[r2SCAN] hexagonal intermetallic MnIrGa (P-62m): mean Mn Bader volume = 10.9 Å^3, mean Ir Bader volume = 20.2 Å^3, mean Ga Bader volume = 12.5 Å^3
[r2SCAN+U] MgV3O8 (C2/c): mean Mg Bader volume = 4.8 Å^3, mean V Bader volume = 7.4 Å^3, mean O Bader volume = 15.2 Å^3
[r2SCAN] Sm2Zn17 (P63/mmc): mean Sm Bader volume = 19.3 Å^3, mean Zn Bader volume = 15.2 Å^3
[r2SCAN] monoclinic intermetallic Ba2PdPt (P21/m): mean Ba Bader volume = 28.2 Å^3, mean Pd Bader volume = 30.4 Å^3, mean Pt Bader volume = 33.4 Å^3